| formula | space group | case | theory | remark | result |
|---|---|---|---|---|---|
| cubic boron arsenide (BAs) | F-43m, #216 | intrinsic SF on (111), n-type, carrier concentration 2×10²⁰ cm⁻³ | r2SCAN meta-GGA | - | expansion normal to the fault 0.042 Å |
| hexagonal magnesium (Mg) | P6_3/mmc, #194 | T2 (I3) stacking fault on (0001) | r2SCAN meta-GGA | rough | expansion normal to the fault 0.03 Å |
| cubic zinc telluride (ZnTe) | F-43m, #216 | (110) antiphase boundary, after in-plane rigid-body translation from the ideal structure, hole concentration 10×10²⁰ cm⁻³ | r2SCAN meta-GGA | - | expansion normal to the fault 0.062 Å |
| hexagonal gallium nitride (GaN) | P6_3mc, #186 | growth-type intrinsic stacking fault (I1) on (0001), hole concentration 10×10²⁰ cm⁻³ | r2SCAN meta-GGA | - | expansion normal to the fault 0.004 Å |
| Re | P63/mmc | I1 stacking fault on (0001), under 2% tensile biaxial strain in the plane | r2SCAN meta-GGA | rough | expansion normal to the fault 0.01 Å |
| intrinsic stacking fault lying in the (111) plane of random substitutional fcc Ir0.667Ru0.333 | - | without solute segregation | r2SCAN meta-GGA | rough | expansion normal to the fault -0.03 Å |
| cubic gallium arsenide (GaAs) | F-43m, #216 | (110) antiphase boundary, laterally shifted from the ideal geometry, n = 2×10²⁰ cm⁻³ | r2SCAN meta-GGA | - | expansion normal to the fault 0.056 Å |
| the intrinsic stacking fault on (111) in a random zinc-blende GaAs0.5P0.5 alloy | - | without segregation | r2SCAN meta-GGA | - | expansion normal to the fault 0.033 Å |
| cubic Cu3 Pt1 | Pm-3m, #221 | (111) coherent twin boundary | r2SCAN meta-GGA | rough | expansion normal to the fault -0.02 Å |
| cubic niobium (Nb) | Im-3m, #229 | (112) coherent twin boundary, after in-plane rigid-body translation from the ideal structure, 3% compressive strain normal to the plane, including work against the constant stress | r2SCAN meta-GGA | rough | expansion normal to the fault 0.04 Å |
| cubic zinc sulfide (ZnS) | F-43m, #216 | (111) coherent twin boundary, rotation twin, with 10×10²⁰ conduction electrons per cubic centimetre | r2SCAN meta-GGA | - | expansion normal to the fault 0.012 Å |
| InAs | F-43m | shifted antiphase boundary on (110), after sliding sideways from the ideal structure | r2SCAN meta-GGA | - | expansion normal to the fault 0.401 Å |
| AlSb | F-43m | coherent twin boundary on (111), a rotation twin, with 10×10²⁰ free electrons per cm³ | r2SCAN meta-GGA | - | expansion normal to the fault 0.00 Å |
| GSF configuration at 50% of the 1/6[11-2] slip vector on (111) in a chemically disordered fcc Ir0.833Ru0.167 alloy | - | without solute segregation | r2SCAN meta-GGA | rough | expansion normal to the fault 0.06 Å |
| (111) intrinsic stacking fault in a zinc-blende Zn0.75Cd0.25Se random alloy | - | without solute segregation | r2SCAN meta-GGA | - | expansion normal to the fault 0.016 Å |
| intrinsic stacking fault lying in the (111) plane of random substitutional fcc Ag0.75Mg0.25 | - | without solute segregation | r2SCAN meta-GGA | rough | expansion normal to the fault 0.04 Å |
| GaSb | F-43m | twin lamella three spacings thick on (111), both faces together | r2SCAN meta-GGA | - | expansion normal to the fault 0.025 Å; step in an electron's potential energy across the fault (going towards the cation face) -0.017 eV |
| the midpoint of the slip by 1/3[1-100] on (0001) in a random hcp Ti0.917Al0.083 alloy | - | without segregation | r2SCAN meta-GGA | rough | expansion normal to the fault 0.07 Å |
| hexagonal indium nitride (InN) | P6_3mc, #186 | (10-10) IDB*, compressed by 3% perpendicular to the plane, with the work term for that constant stress included | r2SCAN meta-GGA | - | expansion normal to the fault 0.053 Å |
| the midpoint of the slip by 1/6[11-2] on (111) in a random fcc Ag0.917Zn0.083 alloy | - | without segregation | r2SCAN meta-GGA | rough | expansion normal to the fault 0.05 Å |
| cubic scandium trialuminide (Al3Sc) | Pm-3m, #221 | (001) antiphase boundary, rigid-body shift (1/2)[110] | r2SCAN meta-GGA | rough | expansion normal to the fault 0.35 Å |
| the midpoint of the slip by 1/6[11-2] on (111) in a random fcc Ag0.75Zn0.25 alloy | - | without segregation | r2SCAN meta-GGA | rough | expansion normal to the fault 0.06 Å |
| the intrinsic stacking fault on (111) in a random fcc Ag0.917Sn0.083 alloy | - | without segregation | r2SCAN meta-GGA | rough | expansion normal to the fault 0.02 Å |
| cubic aluminum (Al) | Fm-3m, #225 | four-layer ABAB-stacked (hexagonal) inclusion on (111), two-interface total | r2SCAN meta-GGA | rough | expansion normal to the fault 0.10 Å |